Relaxed structures from a DFT study of interstitial H in amorphous In-Hf-Zn oxide (In:Hf:Zn = 3:1:2)

They can include metastable forms and reference structures, such as a clean host or a free molecule. Learned potentials proposed many of the starting structures, and made any amorphous part.

A periodic cell (HHf10In30O85Zn20, charge +1), relaxed in r2SCAN:
146
Lattice="12.2729 0 0 0 12.2729 0 0 0 12.2729" pbc="T T T"
O 8.355 4.488 0.03
Hf 8.74 10.592 0.189
O 6.457 2.446 0.383
Zn 8.248 1.627 0.621
In 1.923 0.578 0.837
In 6.425 4.722 0.84
Zn 10.115 6.911 0.836
O 12.109 10.062 0.833
O 3.219 2.313 1.007
O 2.173 7.883 1.007
Zn 2.881 4.434 1.089
O 9.545 8.747 1.196
Zn 1.774 9.729 1.177
O 10.542 2.604 1.265
Zn 4.34 7.455 1.334
O 5.132 9.279 1.445
O 5.181 0.072 1.645
O 6.283 6.663 1.626
O 9.818 11.676 1.626
Zn 9.225 4.018 1.841
In 7.497 8.37 1.837
In 12.22 3.74 1.948
O 4.68 4.254 1.887
O 10.699 5.384 1.897
In 5.136 2.138 2.021
O 7.477 10.631 1.965
Zn 11.109 0.827 2.067
O 2.372 11.247 2.118
O 0.653 1.521 2.153
O 1.572 4.912 2.435
In 10.945 9.668 2.516
O 8.056 1.581 2.56
O 7.46 4.327 2.797
In 1.438 6.979 2.775
Hf 5.525 10.704 2.753
O 3.605 6.742 3.011
O 11.731 7.811 3.147
O 8.72 7.066 3.264
Hf 8.541 12.058 3.336
Zn 4.055 4.903 3.585
Zn 1.589 2.021 3.736
In 6.959 6.241 3.805
O 6.337 8.52 3.795
In 10.514 6.082 3.912
O 10.471 0.551 3.955
O 5.717 2.361 4.003
O 9.426 10.173 3.994
O 0.042 3.251 4.091
O 12.233 10.259 4.226
In 2.046 10.759 4.152
Hf 7.7 2.899 4.328
O 3.048 3.378 4.296
O 9.576 3.856 4.34
O 1.98 8.527 4.302
O 4.163 10.265 4.296
O 6.873 11.321 4.303
In 4.191 8.036 4.51
O 2.492 0.64 4.729
O 0.453 6.176 4.715
O 5.267 5.819 4.857
O 8.277 1.139 5.215
In 10.813 2.299 5.202
In 1.44 4.484 5.243
In 7.779 9.311 5.205
In 4.197 1.922 5.33
Hf 0.103 8.253 5.33
In 10.753 11.199 5.445
O 10.55 7.261 5.679
O 7.188 3.865 6.106
O 7.537 7.444 6.232
O 5.089 0.335 6.315
O 11.724 0.566 6.396
In 7.205 12.018 6.427
O 1.19 2.797 6.49
In 4.257 10.525 6.491
O 2.086 10.823 6.45
In 1.52 0.634 6.647
O 4.211 8.288 6.579
O 8.942 10.684 6.562
In 5.298 4.794 6.662
O 3.009 5.211 6.66
O 6.314 10.034 6.72
O 11.533 9.736 6.802
O 1.113 7.862 6.987
O 10.236 2.832 7.207
In 9.264 6.96 7.229
O 4.508 2.938 7.254
Zn 8.449 3.63 7.548
Zn 6.07 8.07 7.521
In 2.867 7.079 7.73
In 2.422 3.562 7.994
Zn 10.997 1.202 8.104
In 1.032 9.697 8.091
O 2.665 1.302 8.243
O 5.476 6.168 8.171
Zn 11.273 4.069 8.297
In 4.801 0.998 8.355
O 9.475 5.242 8.352
In 10.058 10.155 8.393
O 6.874 0.097 8.529
O 4.253 11.193 8.486
O 0.686 4.777 8.586
O 9.83 12.165 8.791
O 9.385 8.235 8.874
Zn 6.047 10.568 9.132
H 6.994 6.016 9.151
O 2.614 8.754 9.259
O 6.372 8.715 9.356
O 1.051 11.406 9.442
O 12.028 1.946 9.546
O 8.024 3.151 9.461
O 2.845 6.158 9.593
O 11.763 9.371 9.586
Zn 1.456 1.062 9.794
In 8.334 0.812 9.853
O 2.397 3.356 10.065
O 7.276 6.054 10.091
In 4.876 6.059 10.182
Zn 11.041 7.684 10.155
In 3.086 10.81 10.178
O 5.327 1.529 10.327
Zn 7.961 8.005 10.286
O 10.971 4.194 10.519
Hf 9.101 4.891 10.496
Hf 0.996 4.845 10.63
Zn 6.568 3.031 10.681
O 0.406 6.84 10.776
O 5.036 10.818 10.983
Hf 2.251 7.63 11.148
O 10.099 10.624 11.066
O 2.785 0.523 11.197
O 5.202 4.324 11.248
O 9.708 6.738 11.205
Hf 12.11 10.73 11.197
O 9.404 1.784 11.344
In 3.78 2.537 11.283
Hf 11.34 2.245 11.431
O 1.79 9.743 11.459
O 4.384 7.561 11.556
Zn 5.558 9.128 11.663
O 7.626 12.122 11.684
O 12.26 0.419 11.885
O 2.39 5.575 11.933
O 7.493 8.997 11.94
Zn 5.676 0.064 11.953
O 0.56 3.466 12.156

A periodic cell (HHf10In30O85Zn20, charge +1), relaxed in HSE06:
146
Lattice="12.2729 0 0 0 12.2729 0 0 0 12.2729" pbc="T T T"
O 8.35 4.493 0.037
Hf 8.752 10.58 0.209
O 6.45 2.433 0.38
Zn 8.232 1.603 0.619
In 1.909 0.588 0.84
In 6.424 4.708 0.835
Zn 10.107 6.906 0.81
O 12.094 10.049 0.831
O 3.228 2.306 0.986
O 2.188 7.884 1.014
Zn 2.88 4.435 1.079
O 9.536 8.737 1.224
Zn 1.754 9.729 1.171
O 10.55 2.616 1.263
Zn 4.342 7.469 1.335
O 5.166 9.272 1.446
O 6.296 6.652 1.623
O 9.824 11.675 1.645
O 5.183 0.063 1.656
In 7.483 8.374 1.842
In 12.215 3.753 1.947
Zn 9.223 4.016 1.87
O 4.68 4.249 1.877
O 10.689 5.397 1.917
In 5.131 2.132 2.005
O 7.486 10.628 1.976
Zn 11.102 0.848 2.088
O 2.332 11.258 2.118
O 0.657 1.546 2.153
O 1.56 4.928 2.401
In 10.944 9.671 2.521
O 8.06 1.567 2.563
O 7.442 4.316 2.799
In 1.461 6.981 2.781
Hf 5.539 10.697 2.762
O 3.621 6.753 3.031
O 11.747 7.826 3.153
O 8.697 7.069 3.294
Hf 8.545 12.052 3.352
Zn 4.074 4.902 3.582
Zn 1.588 2.047 3.742
In 6.937 6.222 3.76
O 6.332 8.518 3.805
In 10.514 6.144 3.891
O 10.466 0.559 3.977
O 5.694 2.341 3.981
O 9.437 10.172 4.004
O 0.038 3.274 4.096
O 12.239 10.266 4.226
In 2.051 10.772 4.151
Hf 7.685 2.878 4.33
O 3.043 3.399 4.307
O 9.553 3.802 4.32
O 1.989 8.546 4.293
O 4.161 10.271 4.296
O 6.876 11.299 4.308
In 4.196 8.053 4.516
O 2.491 0.656 4.731
O 0.499 6.195 4.703
O 5.292 5.797 4.864
O 8.242 1.116 5.211
In 10.818 2.311 5.198
In 7.77 9.319 5.211
In 4.194 1.928 5.323
In 1.444 4.495 5.254
Hf 0.126 8.259 5.322
In 10.762 11.201 5.444
O 10.586 7.228 5.691
O 7.176 3.835 6.115
O 5.082 0.344 6.317
O 7.565 7.492 6.274
O 11.737 0.564 6.393
O 2.093 10.837 6.446
In 7.196 12.014 6.434
O 1.203 2.806 6.479
In 4.254 10.535 6.494
In 1.524 0.643 6.637
O 4.217 8.287 6.579
O 8.945 10.691 6.554
In 5.302 4.791 6.671
O 3.007 5.219 6.678
O 6.302 10.054 6.722
O 11.541 9.742 6.795
O 1.127 7.884 6.986
O 10.241 2.822 7.197
O 4.494 2.94 7.236
In 9.283 6.959 7.228
Zn 6.079 8.073 7.538
Zn 8.451 3.619 7.551
In 2.866 7.091 7.723
In 2.415 3.562 7.988
Zn 10.99 1.191 8.097
In 1.033 9.705 8.093
O 2.653 1.307 8.235
O 5.49 6.144 8.192
In 4.788 1.002 8.343
Zn 11.257 4.059 8.327
O 9.469 5.244 8.342
In 10.066 10.147 8.367
O 6.88 0.113 8.528
O 4.242 11.206 8.486
O 0.684 4.759 8.592
O 9.835 12.143 8.797
O 9.405 8.237 8.86
Zn 6.035 10.585 9.126
H 6.962 6.022 9.164
O 2.608 8.77 9.257
O 6.391 8.739 9.362
O 1.059 11.395 9.444
O 8.026 3.154 9.474
O 12.019 1.932 9.552
O 2.844 6.185 9.579
O 11.758 9.385 9.579
Zn 1.448 1.048 9.788
In 8.346 0.775 9.865
O 2.424 3.377 10.055
O 7.276 6.061 10.091
Zn 11.055 7.682 10.141
In 4.847 6.031 10.188
In 3.08 10.81 10.179
O 5.307 1.53 10.306
Zn 7.973 8.002 10.278
O 10.944 4.174 10.505
Hf 9.076 4.887 10.49
Hf 1.01 4.848 10.624
Zn 6.556 3.014 10.675
O 0.416 6.838 10.779
O 5.018 10.805 10.983
Hf 2.258 7.636 11.144
O 10.103 10.619 11.088
O 2.77 0.52 11.204
O 9.715 6.733 11.19
Hf 12.108 10.731 11.198
O 9.401 1.758 11.345
In 3.772 2.516 11.268
O 5.204 4.317 11.25
Hf 11.329 2.249 11.433
O 4.389 7.554 11.543
O 1.786 9.743 11.46
Zn 5.579 9.112 11.632
O 7.626 12.1 11.686
O 12.262 0.421 11.889
O 2.413 5.579 11.91
O 7.509 8.991 11.948
Zn 5.677 0.03 11.966
O 0.546 3.486 12.145

A periodic cell (HHf10In30O85Zn20, charge +1), relaxed in r2SCAN:
146
Lattice="12.2729 0 0 0 12.2729 0 0 0 12.2729" pbc="T T T"
O 8.307 4.157 0.079
Hf 8.75 10.606 0.085
O 6.382 2.087 0.253
Zn 8.343 2.004 0.599
In 1.922 0.608 0.832
In 6.436 4.814 0.764
O 12.125 9.99 0.824
Zn 10.199 6.976 0.912
O 3.225 2.335 1.005
O 2.215 7.886 1.004
Zn 2.904 4.399 1.128
O 9.531 8.765 1.244
Zn 1.805 9.724 1.175
O 10.504 2.626 1.252
Zn 4.328 7.469 1.313
O 5.175 9.268 1.425
O 6.327 6.682 1.644
O 9.856 11.643 1.607
O 5.098 0.059 1.675
In 7.462 8.431 1.791
In 12.194 3.775 1.919
O 4.756 4.241 1.866
O 7.497 10.688 1.894
Zn 11.112 0.843 2.019
In 5.167 2.123 2.001
Zn 9.245 4.04 2.036
O 10.654 5.43 1.997
O 0.633 1.582 2.116
O 2.314 11.268 2.107
O 1.543 4.947 2.405
O 8.056 1.668 2.546
In 10.937 9.729 2.519
Hf 5.512 10.726 2.747
O 7.428 4.374 2.823
In 1.427 7.004 2.763
O 3.612 6.743 2.993
O 11.704 7.856 3.15
Hf 8.543 12.115 3.253
O 8.678 7.266 3.513
Zn 4.084 4.912 3.554
Zn 1.525 2.055 3.724
In 6.931 6.252 3.78
O 6.291 8.555 3.755
O 10.475 0.582 3.926
O 5.697 2.368 4.006
In 10.503 6.18 3.985
O 0.005 3.307 4.075
O 9.407 10.288 4.144
In 2.048 10.791 4.136
O 3.009 3.422 4.218
O 12.234 10.278 4.218
O 6.838 11.459 4.175
O 9.538 3.858 4.305
O 1.972 8.544 4.276
O 4.144 10.285 4.266
Hf 7.66 2.914 4.353
In 4.171 8.057 4.486
O 2.426 0.666 4.689
O 0.434 6.221 4.717
O 5.251 5.825 4.852
In 7.86 9.097 5.083
O 8.288 1.137 5.213
In 10.799 2.337 5.194
In 1.428 4.519 5.226
In 4.109 1.983 5.279
Hf 0.135 8.274 5.369
In 10.825 11.238 5.451
O 10.568 7.306 5.779
O 7.17 3.852 6.134
O 4.944 0.345 6.23
In 7.012 12.095 6.237
O 7.497 7.362 6.273
O 11.714 0.612 6.37
O 1.215 2.802 6.438
O 2.085 10.836 6.434
O 4.217 8.337 6.543
O 6.362 10.074 6.5
In 4.247 10.509 6.49
In 1.512 0.641 6.631
O 2.963 5.216 6.639
In 5.298 4.822 6.668
O 11.564 9.807 6.836
O 8.866 10.072 6.86
O 1.194 7.878 6.981
O 10.235 2.868 7.203
O 4.474 2.962 7.194
In 9.233 7.008 7.319
H 7.981 10.069 7.283
Zn 6.057 8.085 7.493
Zn 8.437 3.639 7.584
In 2.968 7.056 7.767
In 2.387 3.575 7.986
Zn 10.969 1.22 8.088
O 5.253 6.283 8.104
In 1.105 9.685 8.103
O 2.636 1.305 8.222
In 4.765 1.021 8.273
O 6.864 0.139 8.353
Zn 11.2 4.085 8.427
O 9.386 5.255 8.412
O 4.294 11.193 8.476
O 0.661 4.75 8.64
In 10.194 10.09 8.61
O 9.766 12.118 8.574
O 9.47 8.143 9.049
O 6.487 8.856 9.219
O 2.691 8.743 9.264
Zn 6.095 10.709 9.263
O 1.082 11.387 9.443
O 12.02 1.875 9.537
O 8.033 3.058 9.467
O 2.906 6.125 9.641
O 11.895 9.273 9.637
In 8.337 0.796 9.737
Zn 1.466 1.059 9.798
O 2.418 3.317 10.059
O 5.295 1.551 10.184
In 5.053 6.053 10.171
Zn 11.092 7.587 10.225
In 3.125 10.836 10.181
Zn 7.852 7.925 10.259
O 10.782 4.046 10.476
Hf 8.954 4.965 10.539
O 7.201 6.063 10.452
Zn 6.549 2.979 10.64
Hf 1.11 4.846 10.661
O 0.48 6.814 10.826
O 10.169 10.577 10.982
O 5.036 10.876 11.032
Hf 2.335 7.619 11.136
O 2.789 0.532 11.195
Hf 12.188 10.703 11.22
In 3.813 2.501 11.274
O 5.218 4.266 11.277
O 9.825 6.602 11.349
O 7.581 11.832 11.311
O 9.437 1.514 11.366
Hf 11.294 2.242 11.389
O 4.455 7.57 11.539
O 1.859 9.744 11.465
Zn 5.567 9.183 11.689
O 0.012 0.394 11.899
O 7.518 8.983 11.918
Zn 5.794 0.137 11.974
O 2.481 5.561 11.972
O 0.506 3.509 12.127

A periodic cell (HHf10In30O85Zn20, charge +1), relaxed in HSE06:
146
Lattice="12.2729 0 0 0 12.2729 0 0 0 12.2729" pbc="T T T"
O 8.271 4.151 0.071
Hf 8.764 10.591 0.103
O 6.355 2.049 0.243
Zn 8.325 2.023 0.601
In 1.9 0.619 0.823
In 6.431 4.808 0.789
O 12.123 9.998 0.816
Zn 10.179 6.951 0.86
O 3.229 2.325 0.981
O 2.238 7.899 1.016
Zn 2.91 4.399 1.121
Zn 1.793 9.736 1.167
O 10.505 2.642 1.257
Zn 4.339 7.48 1.317
O 9.543 8.747 1.256
O 5.205 9.264 1.429
O 9.87 11.631 1.634
O 5.123 0.035 1.716
O 6.34 6.676 1.651
In 7.477 8.418 1.796
In 12.192 3.792 1.906
O 4.754 4.222 1.868
O 7.518 10.668 1.914
Zn 11.102 0.868 2.034
In 5.152 2.103 1.983
O 10.642 5.44 2.013
O 0.635 1.611 2.107
Zn 9.257 4.014 2.132
O 2.29 11.29 2.099
O 1.534 4.96 2.373
O 8.045 1.634 2.545
In 10.946 9.739 2.509
O 7.409 4.364 2.845
In 1.465 7.006 2.764
Hf 5.54 10.696 2.766
O 3.632 6.747 3.013
O 11.748 7.892 3.144
Hf 8.555 12.098 3.277
O 8.67 7.251 3.488
Zn 4.109 4.906 3.561
Zn 1.528 2.087 3.717
In 6.934 6.251 3.78
O 6.289 8.538 3.767
O 10.473 0.587 3.943
In 10.53 6.294 3.933
O 5.665 2.327 3.98
O 0.002 3.332 4.072
In 2.069 10.809 4.124
O 3.004 3.441 4.236
O 9.44 10.272 4.159
O 12.264 10.292 4.202
O 6.887 11.353 4.222
O 9.504 3.745 4.277
O 1.994 8.563 4.269
O 4.15 10.287 4.272
Hf 7.628 2.875 4.361
In 4.174 8.066 4.497
O 2.419 0.682 4.688
O 0.483 6.246 4.695
O 5.279 5.805 4.865
In 7.811 9.172 5.099
O 8.241 1.095 5.207
In 10.817 2.343 5.191
In 1.425 4.531 5.234
In 4.102 1.977 5.271
Hf 0.174 8.288 5.358
In 10.865 11.241 5.425
O 10.61 7.287 5.774
O 7.15 3.82 6.141
O 4.942 0.344 6.233
O 7.531 7.422 6.275
In 7.003 12.075 6.271
O 11.721 0.609 6.368
O 1.203 2.814 6.429
O 2.083 10.849 6.428
O 4.209 8.331 6.544
O 6.32 10.075 6.545
In 4.228 10.507 6.506
In 1.51 0.651 6.617
In 5.288 4.809 6.676
O 2.946 5.219 6.659
O 11.563 9.817 6.824
O 8.818 10.16 6.865
O 1.209 7.898 6.982
O 10.24 2.861 7.188
O 4.45 2.958 7.167
In 9.253 7.002 7.291
H 7.961 10.072 7.322
Zn 6.06 8.076 7.508
Zn 8.438 3.624 7.581
In 2.967 7.059 7.77
In 2.368 3.57 7.977
Zn 10.961 1.217 8.084
O 5.25 6.263 8.107
In 1.105 9.69 8.107
O 2.617 1.312 8.207
In 4.746 1.025 8.259
O 6.863 0.141 8.369
Zn 11.188 4.078 8.442
O 9.372 5.259 8.388
O 4.272 11.209 8.481
In 10.196 10.095 8.58
O 9.786 12.115 8.633
O 0.656 4.744 8.651
O 9.478 8.154 9.002
O 6.485 8.862 9.235
O 2.687 8.756 9.262
Zn 6.074 10.713 9.258
O 1.088 11.378 9.443
O 12.015 1.876 9.54
O 8.019 3.052 9.47
O 2.913 6.148 9.642
O 11.885 9.288 9.618
In 8.334 0.776 9.76
Zn 1.455 1.048 9.79
O 2.45 3.339 10.046
O 5.273 1.58 10.144
In 5.052 6.048 10.176
Zn 11.102 7.584 10.197
Zn 7.868 7.927 10.245
In 3.121 10.843 10.189
O 7.191 6.069 10.42
O 10.717 4.01 10.453
Hf 8.914 4.946 10.517
Zn 6.533 2.977 10.646
Hf 1.152 4.864 10.653
O 0.495 6.822 10.825
O 10.173 10.555 11.003
O 5.025 10.871 11.037
Hf 2.348 7.633 11.138
O 2.776 0.534 11.196
Hf 12.183 10.708 11.213
In 3.813 2.489 11.26
O 5.221 4.277 11.295
O 9.818 6.591 11.303
O 7.59 11.811 11.329
O 9.428 1.505 11.377
Hf 11.276 2.254 11.383
O 4.462 7.573 11.532
O 1.855 9.748 11.461
Zn 5.592 9.176 11.677
O 0.01 0.4 11.894
O 7.538 8.97 11.931
Zn 5.808 0.095 12.013
O 2.507 5.577 11.967
O 0.479 3.547 12.103

A periodic cell (HHf10In30O85Zn20, charge -1), relaxed in r2SCAN:
146
Lattice="12.2729 0 0 0 12.2729 0 0 0 12.2729" pbc="T T T"
O 8.276 4.243 0.09
Hf 8.661 10.634 0.069
O 6.393 2.081 0.291
Zn 8.335 1.832 0.721
In 1.893 0.595 0.825
Zn 10.26 6.893 0.812
O 12.204 9.919 0.78
In 6.42 4.869 0.865
H 8.039 0.127 1.008
O 3.237 2.292 1.036
O 2.186 7.851 1
O 9.607 8.675 1.127
Zn 2.881 4.377 1.157
Zn 1.887 9.721 1.154
O 10.45 2.549 1.269
Zn 4.301 7.455 1.343
O 4.882 9.336 1.488
O 6.232 6.763 1.617
O 10.024 11.461 1.598
O 5.254 0.041 1.782
In 7.638 8.271 1.824
In 12.154 3.705 1.946
O 4.725 4.215 1.893
O 10.684 5.365 1.926
O 7.475 10.42 1.923
Zn 11.123 0.773 2.033
Zn 9.177 4.053 2.005
O 0.62 1.548 2.15
In 5.182 2.108 2.054
O 2.294 11.281 2.121
O 1.504 4.886 2.424
In 10.971 9.648 2.45
O 8.064 1.781 2.771
In 1.419 6.961 2.762
Hf 5.538 10.629 2.8
O 7.396 4.491 2.873
O 3.566 6.708 3.02
Hf 8.52 12.049 2.974
O 11.724 7.8 3.158
O 8.737 7.11 3.349
Zn 4.113 4.898 3.594
Zn 1.503 2.03 3.771
O 6.315 8.57 3.786
O 10.309 0.562 3.904
O 9.4 10.197 3.919
In 10.524 6.08 3.959
O 5.676 2.462 4.065
O 12.225 3.232 4.123
In 7.013 6.349 4.077
O 12.225 10.27 4.207
In 2.039 10.775 4.155
O 6.994 11.492 4.211
O 3.002 3.409 4.26
O 9.551 3.987 4.331
O 1.965 8.541 4.272
O 4.149 10.299 4.309
Hf 7.631 3.02 4.417
In 4.151 8.054 4.499
O 2.438 0.654 4.719
O 0.437 6.176 4.722
O 5.198 5.902 4.891
In 7.821 9.38 5.142
In 10.639 2.297 5.197
In 4.117 1.965 5.332
In 1.407 4.48 5.252
Hf 0.109 8.261 5.351
In 10.709 11.208 5.372
O 8.301 1.554 5.632
O 10.555 7.262 5.738
O 7.184 4.177 6.142
O 5.05 0.362 6.245
O 7.524 7.465 6.15
O 11.689 0.593 6.314
In 7.243 12.103 6.334
O 1.247 2.791 6.484
O 4.189 8.379 6.549
O 6.352 10.091 6.543
In 4.288 10.568 6.524
O 8.967 10.714 6.537
O 2.101 10.845 6.468
In 1.483 0.632 6.649
In 5.246 4.882 6.712
O 2.955 5.218 6.675
O 11.556 9.752 6.775
O 1.181 7.857 6.963
O 10.263 2.898 7.239
O 4.502 2.985 7.234
In 9.198 6.957 7.248
Zn 8.429 3.623 7.543
Zn 6.059 8.217 7.489
In 2.969 7.084 7.782
In 2.407 3.574 8.023
Zn 11.002 1.228 8.05
O 5.247 6.375 8.112
In 1.063 9.676 8.086
O 2.667 1.291 8.223
In 4.821 1.027 8.288
O 6.887 0.23 8.377
Zn 11.202 4.115 8.434
O 9.406 5.27 8.397
In 10.076 10.138 8.377
O 4.371 11.207 8.538
O 0.668 4.751 8.657
O 9.908 12.147 8.774
O 9.364 8.231 8.891
O 2.649 8.735 9.243
O 6.403 8.878 9.269
Zn 6.194 10.768 9.445
O 1.087 11.379 9.439
O 12.03 1.886 9.543
O 8.01 3.122 9.465
O 11.792 9.33 9.561
In 8.35 0.845 9.715
O 2.911 6.121 9.657
Zn 1.468 1.052 9.789
O 2.4 3.321 10.093
O 5.301 1.591 10.217
In 5.07 6.092 10.181
Zn 11.053 7.665 10.165
Zn 7.819 7.977 10.236
In 3.124 10.832 10.171
O 7.213 6.089 10.374
O 10.779 4.056 10.493
Hf 8.921 4.964 10.512
Zn 6.572 3.006 10.721
Hf 1.054 4.833 10.685
O 0.446 6.82 10.799
O 7.487 11.652 11.015
Hf 2.314 7.609 11.135
O 10.147 10.532 11.084
O 2.766 0.552 11.198
O 9.817 6.639 11.231
Hf 12.138 10.684 11.21
O 4.96 10.888 11.163
In 3.812 2.518 11.301
O 5.226 4.305 11.323
O 9.38 1.542 11.362
Hf 11.259 2.22 11.381
O 1.87 9.721 11.438
O 4.418 7.578 11.545
Zn 5.521 9.194 11.821
O 12.246 0.381 11.912
O 7.471 8.957 11.944
Zn 5.837 0.142 11.996
O 2.418 5.528 11.995
O 0.468 3.462 12.147

A periodic cell (HHf10In30O85Zn20, charge -1), relaxed in HSE06:
146
Lattice="12.2729 0 0 0 12.2729 0 0 0 12.2729" pbc="T T T"
O 8.247 4.244 0.06
Hf 8.644 10.575 0.096
O 6.394 2.052 0.285
Zn 8.325 1.791 0.707
Zn 10.216 6.866 0.742
In 1.868 0.601 0.81
O 12.174 9.861 0.766
In 6.428 4.884 0.874
H 8.062 0.089 1.045
O 3.232 2.29 1.018
O 2.19 7.857 1.001
Zn 2.901 4.399 1.16
O 9.551 8.6 1.227
Zn 1.857 9.725 1.151
O 10.447 2.559 1.27
Zn 4.294 7.476 1.315
O 6.207 6.823 1.361
O 4.857 9.364 1.504
O 10.06 11.448 1.643
O 5.269 0.036 1.799
In 12.156 3.73 1.903
O 4.743 4.202 1.879
O 10.671 5.379 1.923
In 5.167 2.097 2.022
Zn 9.169 4.075 1.964
In 7.597 8.193 1.973
O 7.485 10.386 1.956
Zn 11.107 0.803 2.08
O 0.616 1.575 2.135
O 2.233 11.297 2.116
O 1.495 4.91 2.383
In 10.97 9.621 2.452
O 8.093 1.729 2.803
In 1.455 6.972 2.769
Hf 5.55 10.616 2.823
O 7.409 4.488 2.882
O 3.589 6.724 3.017
Hf 8.535 11.991 2.979
O 11.746 7.804 3.18
O 8.686 7.03 3.481
Zn 4.215 4.935 3.577
Zn 1.572 2.081 3.714
O 6.323 8.654 3.792
In 10.566 6.102 3.939
O 9.41 10.179 3.943
O 10.257 0.603 3.991
O 5.682 2.446 4.021
O 0.005 3.276 4.079
In 2.047 10.774 4.145
O 12.229 10.277 4.205
O 7.019 11.533 4.248
O 3.055 3.454 4.256
O 9.566 3.932 4.346
O 1.982 8.551 4.267
O 4.144 10.309 4.316
Hf 7.655 2.963 4.358
In 7.225 6.114 4.519
In 4.217 8.053 4.489
O 2.462 0.687 4.692
O 0.482 6.184 4.708
O 5.214 5.976 4.91
In 10.778 2.351 5.199
In 1.458 4.502 5.226
In 7.807 9.412 5.169
In 4.151 1.97 5.31
Hf 0.136 8.267 5.34
In 10.722 11.21 5.376
O 10.602 7.215 5.752
O 8.053 1.748 5.921
O 7.202 4.411 5.988
O 7.581 7.513 6.229
O 5.02 0.362 6.264
O 11.725 0.584 6.313
O 1.243 2.81 6.436
O 2.095 10.864 6.444
In 7.209 12.12 6.376
O 4.194 8.383 6.542
O 6.338 10.109 6.549
In 4.273 10.565 6.526
O 8.963 10.763 6.533
In 1.51 0.65 6.604
In 5.182 4.904 6.711
O 2.939 5.223 6.699
O 11.546 9.751 6.769
O 1.194 7.883 6.964
O 10.312 2.87 7.201
O 4.522 2.99 7.193
In 9.271 6.945 7.276
Zn 8.405 3.454 7.407
Zn 6.047 8.223 7.516
In 2.964 7.107 7.787
Zn 11.005 1.199 8.049
In 2.37 3.567 8.004
O 5.201 6.371 8.124
In 1.055 9.694 8.081
O 2.649 1.318 8.194
In 4.796 1.021 8.29
O 9.381 5.22 8.345
O 6.856 0.185 8.426
Zn 11.171 4.106 8.445
In 10.073 10.136 8.36
O 4.327 11.213 8.533
O 0.65 4.73 8.66
O 9.903 12.129 8.796
O 9.383 8.238 8.879
O 2.627 8.754 9.238
O 6.431 8.889 9.267
O 7.969 3.084 9.401
Zn 6.165 10.761 9.447
O 1.092 11.369 9.438
O 12.029 1.867 9.545
O 11.784 9.347 9.55
In 8.334 0.806 9.734
O 2.876 6.14 9.651
Zn 1.464 1.031 9.773
O 2.433 3.34 10.067
O 5.271 1.604 10.195
In 5.045 6.087 10.197
Zn 11.062 7.665 10.153
Zn 7.816 7.962 10.249
In 3.119 10.829 10.181
O 7.186 6.075 10.306
Hf 8.87 4.934 10.441
O 10.689 3.992 10.457
Zn 6.554 2.997 10.706
Hf 1.114 4.86 10.664
O 0.443 6.82 10.809
Hf 2.31 7.636 11.132
O 10.139 10.483 11.126
O 7.496 11.647 11.07
O 2.755 0.556 11.198
O 9.796 6.609 11.171
Hf 12.122 10.676 11.213
O 4.955 10.873 11.157
In 3.804 2.515 11.289
O 5.221 4.301 11.322
O 9.371 1.53 11.354
Hf 11.242 2.224 11.365
O 1.857 9.736 11.441
O 4.39 7.623 11.483
O 12.243 0.37 11.91
Zn 5.547 9.186 11.851
Zn 5.838 0.102 12.03
O 2.465 5.544 11.984
O 7.486 8.946 11.95
O 0.438 3.506 12.105
